DFT results

We ran HSE06 on B2HfO6Zn (R-3) and found that its calculated electronic band gap is 6.6 eV.